HSE gives the (001) surface of HfPd8Al2 (Immm) (12.2 Å film) (remark: doubtful) a work function of 4.7 eV.

HSE predicts that the (110) face of Hf5VRu4 (P4/mmm) (d_slab = 9.1 Å) (remark: doubtful) has a work function of 4.3 eV.

GGA-PBEsol predicts that the (111) face of MgGa3 (Pm-3m) (d_slab = 4.8 Å) has a work function of 4.0 eV.

r2SCAN+D3(BJ)-ATM predicts that the (110) surface of Zr4AgZn (P4/mmm) (4.6 Å film) has a work function of 4.0 eV.

HISS predicts that the (001) face of ZrTa5Ru6 (P2/m) (d_slab = 13.6 Å) has a work function of 4.9 eV.

HSE gives the (100) face of HfNi8 (I4/mmm) (d_slab = 7.6 Å) (remark: doubtful) a work function of 4.4 eV.

MS-PBEl gives the (100) face of SrRu2GeAs (I4mm) (d_slab = 4.2 Å) a work function of 3.8 eV.

HISS gives the (11-20) face of MgHf2C (R3m) (d_slab = 8.1 Å) a work function of 3.4 eV.